[transition-state theory on ωB97M-V//r²SCAN+rVV10] amorphous SiO2 surface bearing 4.1 OH groups per nm², reaction Ru(tmm)(CO)3 → Ru(tmm)(CO)2* + CO (Ru(tmm)(CO)3 = tricarbonyl(trimethylenemethane)ruthenium) at a full inhibitor layer of 2,2,6,6-tetramethyl-3,5-heptanedione (enol) (bound by Hthd + OH* → C11H19O2* + H2O; 1.4 per nm²), 1.45 nm² slab cell, gas phase at 10 Pa (remark: not checked against measurements; an unconfirmed saddle; one patch of a glass that a learned potential made; the reference layer relaxed to a lower form; the slab has a lower form; with estimated vibrations): Arrhenius activation energy of the reaction from the adsorbed state at 250 °C = 1.83 eV, common logarithm of the forward reaction rate coefficient (per second, from the adsorbed state) at 250 °C = -5.7, log10 of the reverse rate constant in s⁻¹ at 250 °C = 7.2, base-10 logarithm of the reactive sticking coefficient, 250 °C = -18.6
[transition-state theory on optB88-vdW//r²SCAN+rVV10] clean (110) surface of tungsten, reaction Hf(OtBu)4 → C16H35HfO4* + H* (by C-H scission; Hf(OtBu)4 = tetrakis(tert-butoxo)hafnium) at a full inhibitor layer of trimethoxy(propyl)silane (bound by Si(nPr)(OMe)3 → SiC5H13O2* + CH2O* + ½ H2; 2.0 per nm²), 1.48 nm² slab cell, gas phase at 10 Pa (remark: not checked against measurements; an unconfirmed saddle; the inhibitors move aside, over an unknown barrier; with estimated vibrations): Arrhenius activation energy of the reaction from the adsorbed state at 250 °C = 1.76 eV, common logarithm of the forward reaction rate coefficient (per second, from the adsorbed state) at 250 °C = -7.2, log10 of the reverse rate constant in s⁻¹ at 250 °C = 6.3, base-10 logarithm of the reactive sticking coefficient, 250 °C = -15.6
[transition-state theory on r²SCAN+rVV10] clean (0001) surface of ruthenium, reaction Ru(tmm)(CO)3 → Ru(tmm)(CO)2* + CO* (Ru(tmm)(CO)3 = tricarbonyl(trimethylenemethane)ruthenium) at a full inhibitor layer of hexanethiol (bound by HexSH → C6H13S* + ½ H2; 5.7 per nm²), 1.57 nm² slab cell, gas phase at 10 Pa (remark: not checked against measurements; a higher saddle may lie on the way; a spectator ligand has slipped on or left its metal; the inhibitors move aside, over an unknown barrier; with estimated vibrations): Arrhenius activation energy of the reaction from the adsorbed state at 250 °C = 2.04 eV, log10 of the prefactor of the reaction from the adsorbed state in s⁻¹ at 250 °C = 12.5, common logarithm of the forward reaction rate coefficient (per second, from the adsorbed state) at 250 °C = -7.2, log10 of the reverse rate constant in s⁻¹ at 250 °C = 4.8, log10 of the forward turnover frequency in s⁻¹ at 250 °C, neglecting the reverse reaction = -18.6
[transition-state theory on rev-vdW-DF2//r²SCAN+rVV10] TiN (100), bare, reaction WF6 → WF5* + F* at a full inhibitor layer of aniline (bound by aniline → C6H6N* + ½ H2; 4.5 per nm²), 1.78 nm² slab cell, gas phase at 10 Pa (remark: not checked against measurements; from a constrained structure, not a true saddle; the top may be a constrained point on the way into the layer; with estimated vibrations): Arrhenius activation energy of the reaction from the adsorbed state at 400 °C = 1.67 eV, common logarithm of the forward reaction rate coefficient (per second, from the adsorbed state) at 400 °C = -0.3, base-10 logarithm of the reactive sticking coefficient, 400 °C = -13.3
[transition-state theory on r²SCAN+rVV10] bare NiSi(010), in the setting Pnma, whose b is the shortest axis, reaction HfCl4 → HfCl3* + Cl* at a full inhibitor layer of aniline (bound by aniline → C6H6N* + H*; 2.7 per nm²), less one molecule per cell,, 1.13 nm² cell, gas at 10 Pa (remark: not checked against measurements; other bonds change too; the slab has a lower form; with estimated vibrations): Arrhenius activation energy of the reaction from the adsorbed state at 250 °C = 0.23 eV, log10 of the prefactor of the reaction from the adsorbed state in s⁻¹ at 250 °C = 13.1, common logarithm of the forward reaction rate coefficient (per second, from the adsorbed state) at 250 °C = 10.9, log10 of the reverse rate constant in s⁻¹ at 250 °C = 12.1, log10 of the forward turnover frequency in s⁻¹ at 250 °C, neglecting the reverse reaction = 4.1
[transition-state theory on optB88-vdW//r²SCAN+rVV10] (2×1)-reconstructed Si0.5Ge0.5(100) with each dimer atom capped by one H, reaction Mo(CO)6 → Mo(CO)5* + CO, 1.22 nm² slab cell, gas phase at 10 Pa (remark: r2SCAN+rVV10 missed its lab check on sticking probabilities; one random arrangement of the alloy): Arrhenius activation energy of the reaction from the adsorbed state at 250 °C = 1.30 eV, common logarithm of the forward reaction rate coefficient (per second, from the adsorbed state) at 250 °C = 1.2, log10 of the reverse rate constant in s⁻¹ at 250 °C = 5.0, base-10 logarithm of the reactive sticking coefficient, 250 °C = -11.4
[transition-state theory on ωB97M-V//r²SCAN+rVV10] amorphous Si3N4 with 4.3 NH2 and 4.3 NH per nm², reaction N-H* + RuCp2 → N-Ru(C5H5)* + CpH (RuCp2 = bis(cyclopentadienyl)ruthenium), 1.16 nm² cell, gas at 10 Pa (remark: r2SCAN+rVV10 missed its lab check on sticking probabilities; its edge-sharing tetrahedra may be unusually reactive; one patch of a glass that a learned potential made; the slab has a lower form): Arrhenius activation energy of the reaction from the adsorbed state at 250 °C = 2.89 eV, common logarithm of the forward reaction rate coefficient (per second, from the adsorbed state) at 250 °C = -15.8, log10 of the reverse rate constant in s⁻¹ at 250 °C = 5.7, base-10 logarithm of the reactive sticking coefficient, 250 °C = -24.8
[transition-state theory on optB88-vdW//r²SCAN+rVV10] amorphous MoO3 slab with a surface OH density of 4.1 per nm², modeling the native oxide on molybdenum, reaction Ru(tmm)(CO)3 → Ru(tmm)(CO)2* + CO (Ru(tmm)(CO)3 = tricarbonyl(trimethylenemethane)ruthenium) at a full inhibitor layer of 3-hexyne (bound by hexyne + H* → C6H11*; 2.7 per nm²), 1.46 nm² slab cell, gas phase at 10 Pa (remark: not checked against measurements; an unconfirmed saddle; one patch of a glass that a learned potential made; with estimated vibrations): Arrhenius activation energy of the reaction from the adsorbed state at 250 °C = 1.83 eV, common logarithm of the forward reaction rate coefficient (per second, from the adsorbed state) at 250 °C = -4.2, log10 of the reverse rate constant in s⁻¹ at 250 °C = 10.5, base-10 logarithm of the reactive sticking coefficient, 250 °C = -16.0
[transition-state theory on r²SCAN+rVV10] amorphous Al2O3 with 7.2 OH per nm², reaction O-H* + PCl3 → O-PCl2* + HCl, 1.11 nm² cell, gas at 10 Pa (remark: this method missed its lab check on sticking probabilities; a lower path may exist; includes a surface proton's move; one patch of a glass that a learned potential made; other bonds change too; the slab has a lower form): Arrhenius activation energy of the reaction from the adsorbed state at 250 °C = 0.83 eV, log10 of the prefactor of the reaction from the adsorbed state in s⁻¹ at 250 °C = 12.0, common logarithm of the forward reaction rate coefficient (per second, from the adsorbed state) at 250 °C = 4.0
[transition-state theory on optB88-vdW//r²SCAN+rVV10] amorphous HfO2 surface bearing 6.7 OH groups per nm², reaction O-H* + HfCp2Me2 → O-Hf(C5H5)2Me* + CH4 (HfCp2Me2 = bis(cyclopentadienyl)dimethylhafnium) at a full inhibitor layer of (dimethylamino)trimethylsilane (bound by SiMe3(NMe2) + H* → SiC3H9* + C2H7N; 2.5 per nm²), 1.19 nm² slab cell, gas phase at 10 Pa (remark: not checked against measurements; one patch of a glass that a learned potential made; with estimated vibrations): Arrhenius activation energy of the reaction from the adsorbed state at 250 °C = 2.06 eV, common logarithm of the forward reaction rate coefficient (per second, from the adsorbed state) at 250 °C = -8.6, log10 of the reverse rate constant in s⁻¹ at 250 °C = -11.8, Arrhenius activation energy of the gaseous product's desorption step, 250 °C = 0.09 eV, 250 °C desorption rate constant of the gaseous product, as log10(k/s⁻¹) = 12.0, base-10 logarithm of the reactive sticking coefficient, 250 °C = -17.7
[transition-state theory on r²SCAN+rVV10] bare Mo(110), reaction Ru(tmm)(CO)3 → Ru(tmm)(CO)2* + CO* (Ru(tmm)(CO)3 = tricarbonyl(trimethylenemethane)ruthenium) at a full inhibitor layer of aniline (bound by aniline → C6H6N* + ½ H2; 2.6 per nm²), 1.54 nm² cell, gas at 10 Pa (remark: not checked against measurements; from a constrained structure, not a true saddle; the inhibitors move aside, over an unknown barrier; the top may be a constrained point on the way into the layer; with estimated vibrations): Arrhenius activation energy of the reaction from the adsorbed state at 250 °C = 0.90 eV, log10 of the prefactor of the reaction from the adsorbed state in s⁻¹ at 250 °C = 10.8, common logarithm of the forward reaction rate coefficient (per second, from the adsorbed state) at 250 °C = 2.2, log10 of the reverse rate constant in s⁻¹ at 250 °C = 4.8, log10 of the forward turnover frequency in s⁻¹ at 250 °C, neglecting the reverse reaction = -7.1
[transition-state theory on optB88-vdW//r²SCAN+rVV10] native copper oxide modeled as Cu2O(100) with 5.6 bridging OH nm⁻², reaction O-H* + Mo(NMe2)4 → O-Mo(NMe2)3* + HNMe2 (Mo(NMe2)4 = tetrakis(dimethylamido)molybdenum), 1.43 nm² slab cell, gas phase at 10 Pa (remark: r2SCAN+rVV10 missed its lab check on sticking probabilities): Arrhenius activation energy of the reaction from the adsorbed state at 250 °C = 0.38 eV, common logarithm of the forward reaction rate coefficient (per second, from the adsorbed state) at 250 °C = 7.1, log10 of the reverse rate constant in s⁻¹ at 250 °C = 4.1, base-10 logarithm of the reactive sticking coefficient, 250 °C = -0.8
[transition-state theory on optB88-vdW//r²SCAN+rVV10] hydroxylated monoclinic ZrO2(-111), with 4.5 bridging OH per nm², reaction C5H7O2* + H2O → Hacac + OH* at a full inhibitor layer of acetylacetone (enol) (bound by Hacac + OH* → C5H7O2* + H2O; 3.0 per nm²), 1.33 nm² cell, gas at 10 Pa (remark: r2SCAN+rVV10 missed its lab check on layers' densities and losses; an upper limit): Arrhenius activation energy of the reaction from the adsorbed state at 250 °C = 1.43 eV, common logarithm of the forward reaction rate coefficient (per second, from the adsorbed state) at 250 °C = -1.3, base-10 logarithm of the reactive sticking coefficient, 250 °C = -11.6
[transition-state theory on r²SCAN+rVV10] bare Cu(111), reaction MoCl5 → MoCl4* + Cl* at a full inhibitor layer of butylphosphonic acid (bound by BuPO3H2 → PC4H10O3* + ½ H2; 5.4 per nm²), less one molecule per cell,, 1.48 nm² cell, gas at 10 Pa (remark: not checked against measurements; each molecule is taken to wait as the bound ion; from a constrained structure, not a true saddle; the adsorbed precursor is ionized, so this holds only at about one per cell; the inhibitors move aside, over an unknown barrier; the reference layer relaxed to a lower form; the top may be a constrained point on the way into the layer; with estimated vibrations): Arrhenius activation energy of the reaction from the adsorbed state at 400 °C = 1.33 eV, log10 of the prefactor of the reaction from the adsorbed state in s⁻¹ at 400 °C = 13.1, common logarithm of the forward reaction rate coefficient (per second, from the adsorbed state) at 400 °C = 3.2, log10 of the forward turnover frequency in s⁻¹ at 400 °C, neglecting the reverse reaction = 0.0
[transition-state theory on r²SCAN+rVV10] amorphous InGaZnO4 with 6.9 OH per nm², reaction O-H* + Ru(EtCp)2 → O-Ru(EtCp)* + EtCpH (Ru(EtCp)2 = bis(ethylcyclopentadienyl)ruthenium), 1.16 nm² cell, gas at 10 Pa (remark: this method missed its lab check on sticking probabilities; crowded by its periodic images; one patch of a glass that a learned potential made; the slab has a lower form): Arrhenius activation energy of the reaction from the adsorbed state at 250 °C = 1.87 eV, log10 of the prefactor of the reaction from the adsorbed state in s⁻¹ at 250 °C = 12.3, common logarithm of the forward reaction rate coefficient (per second, from the adsorbed state) at 250 °C = -5.7
[transition-state theory on r²SCAN+rVV10] Si(110), with one H on each top Si atom, reaction Si-H* + MoO2Cl2 → Si-(MoO2Cl2·H)*, 1.25 nm² cell, gas at 10 Pa (remark: this method missed its lab check on sticking probabilities; with estimated vibrations): Arrhenius activation energy of the reaction from the adsorbed state at 250 °C = 0.81 eV, log10 of the prefactor of the reaction from the adsorbed state in s⁻¹ at 250 °C = 11.8, common logarithm of the forward reaction rate coefficient (per second, from the adsorbed state) at 250 °C = 4.0, log10 of the reverse rate constant in s⁻¹ at 250 °C = 2.9, log10 of the forward turnover frequency in s⁻¹ at 250 °C, neglecting the reverse reaction = -5.7